DD-PBE0 on HSE06 geometries gives Hf replacing La paired with an O interstitial in A-lanthanum oxide (charge 0, spin 1/2, about Cs symmetry, nucleus: La with 7 O at 2.33 to 2.92 Å, 5.27 Å from the atom with the most spin) (remark: this charge is never the stable one; the isotropic part lacks core polarization) an isotropic part of the ¹³⁹La hyperfine tensor of -5.92 MHz and a ¹³⁹La dipolar hyperfine term A_dip (A∥ = A_iso + 2A_dip) of 0.52 MHz. DD-PBE0 on HSE06 geometries gives La replacing Zr paired with W replacing Hf in ordered Hf0.5Zr0.5O2 (Pc) (polar orthorhombic phase, Hf and Zr in alternate (001) planes, charge -3, spin 1, about C1 symmetry, nucleus: La with 8 O at 2.22 to 2.65 Å, part of the defect, 3.66 Å from the atom with the most spin) (remark: hardly checked against measurements for such a metal; the isotropic part lacks core polarization) an isotropic part of the ¹³⁹La hyperfine tensor of 3.10 MHz and a ¹³⁹La dipolar hyperfine term A_dip (A∥ = A_iso + 2A_dip) of 0.47 MHz. DD-PBE0 on HSE06 geometries predicts that La replacing Hf paired with a H interstitial defect in HfO2 (hafnium oxide) (Pca21) (charge +1, spin 1/2, about C1 symmetry, nucleus: La with 8 O at 2.25 to 2.91 Å and 1 H at 2.87 Å, part of the defect, 2.3 Å from the atom with the most spin) (remark: a lower, rearranged state exists; the electron may be partly the host's own; the isotropic part lacks core polarization) has an isotropic part of the ¹³⁹La hyperfine tensor of 106 MHz and a ¹³⁹La dipolar hyperfine term A_dip (A∥ = A_iso + 2A_dip) of 52.4 MHz.